DFT results

We ran HSE06 ΔSCF on r²SCAN geometries on an O atom (neighbours Zn at 1.98 Å (which has 4 O), In at 2.11 Å (6 O), In at 2.13 Å (6 O), Zn at 2.19 Å (5 O)) in amorphous InGaZnO4 with a low mass density of 5.53 g cm⁻³ (quenched structure 1, no defects) (remark: not checked against measurements; a learned potential made the glass) and found that its O 1s core-level shift (CLS) from the mean O binding energy in the pristine film is -0.47 eV.